Computed values

HfTiGe2O8 (Cm), N substituting for O (site 4 of 8), 1 in 24 by DFT-HSE06 => calculated largest eigenvalue gap in the neighborhood of the Fermi level 3.140 eV, calculated gap between the highest occupied and lowest unoccupied levels 3.140 eV, net spin magnetization integrated over the cell 1 Bohr magnetons, maximum local spin moment 0.707 Bohr magnetons
HfNbZr2Ti4As4 (Amm2) by AM05 (remark: doubtful: it includes the strain energy of another functional's geometry) => formation energy from the elements -0.94 eV atom⁻¹
MnCo3Al4 (P4/mmm) by DFT-HSE06 => calculated bandgap 0.00 eV
BaMgAg2In (I-4m2) by HLE17 => average DOS within approximately ±0.4 eV of the Fermi level 0.567 states/eV per atom
ST12 Ge, substitutional Te dopant (site 2 of 2), x_Te = 8.33% by DFT-PBEsol => calculated gap between the highest occupied and lowest unoccupied levels 0.000 eV
Nb4CrN5 (I4/m) by r²SCAN+rVV10 (remark: doubtful: it includes the strain energy of another functional's geometry) => formation energy from the elements -1.16 eV atom⁻¹
Mg3Pt7, thin (100)-oriented layer, t_film ≈ 14 Å, surface ∥ parent {110}_cubic, outermost Mg → Cd by DFT-r2SCAN => average DOS within approximately ±0.2 eV of the Fermi level 0.605 states/eV per atom
CrAlSe3 (Cmc21), neutral Se on the Al site, 30-atom supercell, referenced to the pure elements by rVV10 => energy of formation 3.42 eV
Cs2PdTe2 (Immm) by DFT-PBEsol => cell volume per atom 37.1 A^3/atom
Ir5Co9 (P3m1), substitutional Au impurity at the Ir site (site 3 of 5), x_Au = 20% by PBEsol+DMFT => largest long-lived d-shell local moment in the paramagnetic state 1.063 Bohr magnetons, largest instantaneous d-shell magnetic moment 1.696 Bohr magnetons
Ni2Al9 (P21/c), substitutional Zn impurity at the Al site (site 5 of 5), substitution level 1/36 by DFT (LDA) (remark: doubtful: it includes the strain energy of another functional's geometry) => substitutional energy 0.18 eV
MgNi2Si2, (100) film, about 11 Å thick (on the ordered crystal's own axes), with Cd for the outermost Mg by DFT-PBEsol => average nearest-neighbor distance 2.369 Å, thickness between the outermost atoms 9.918 Å, distance from a substituted site to the nearest host atom in the film 2.953 Å
Rb2AgAuH6(100) (I4/mmm), film thickness 11.7 Å by DFT-PBEsol => CBM depth below vacuum 2.32 eV
SmScGe (I4/mmm) by MACE-MPA-0 (machine-learned potential) => formation energy from the elements -0.73 eV atom⁻¹
CuIrS2 (P21/m) by DFT-PBEsol (remark: without LO-TO splitting) => highest Γ-point phonon frequency 441 cm^-1
CoNi2Zn(110) (P4/mmm), film thickness 7.1 Å by DFT-r2SCAN => average DOS within approximately ±0.2 eV of the Fermi level 0.680 states/eV per atom, DOS spin polarization near E_F -51.42 %, maximum local spin moment 2.101 Bohr magnetons
orthorhombic PdSi by DFT-r2SCAN => average DOS within approximately ±0.4 eV of the Fermi level 0.265 states/eV per atom
ScIrAl2(001) (Cmcm), film thickness 7.0 Å by DFT-HSE06 => calculated bandgap 0.00 eV
Li2CuSn2, thin (001)-oriented layer, ≈10-Å-thick layer by DFT-PBEsol => WF 3.84 eV
KNaPH(11-20) (P3m1), film thickness 9.9 Å by DFT-PBEsol => ionisation energy 3.04 eV
YAuSi (P-62m), (10-10) surface, 6.0 Å film by TM => average DOS within approximately ±0.2 eV of the Fermi level 0.562 states/eV per atom
Fr3Cu3As2 (R-3m) by DFT-r2SCAN => a 6.472 Å, c lattice constant 21.26 Å
TaW2Mo (P4/mmm), substitutional Hf impurity at the Ta site, substitution level 1/8 by DFT-HSE06 => average DOS within approximately ±0.4 eV of the Fermi level 0.354 states/eV per atom
MgCd3HgO5 (Cm) by vdW-DF-C09 => average DOS within approximately ±0.4 eV of the Fermi level 0.141 states/eV per atom
Hf2Co2Au(101) (P4/mbm), film thickness 10.2 Å by r²SCAN+rVV10 (remark: doubtful: it includes the strain energy of another functional's geometry) => surface energy γ 2.39 J/m^2
CaSnO3 (Pnma), substitutional Bi impurity at the Ca site, substitution level 1/8 by MACE-MPA-0 (machine-learned potential) => substitutional energy 4.52 eV
Ru2BC3 (Fmm2) by DFT-PBEsol => formation energy from the elements 0.39 eV atom⁻¹
Ti5Ta (P-62m) by DFT-PBEsol (remark: doubtful: the cell is unstable against strain in DFT) => elastic stiffness c11 40.88 GPa, elastic stiffness c12 251.6 GPa, elastic stiffness c13 94.53 GPa, elastic stiffness c33 216.8 GPa, elastic stiffness c44 22.26 GPa
Hg3SSe2(010) (Cc), film thickness 19.3 Å by DFT (LDA) => ionisation energy 5.40 eV
Zn4Al (R-3m), (0001) surface, 10.9 Å film by HSEsol (remark: doubtful: it includes the strain energy of another functional's geometry) => surface energy γ 0.70 J/m^2
Mn2Cr3AlSe8 (R-3m) by DFT-r2SCAN => cell volume per atom 21.7 A^3/atom
Ti5V3C2N2(010) (Cm), film thickness 10.2 Å by DFT-PBEsol => net spin moment 0.11 Bohr magnetons per atom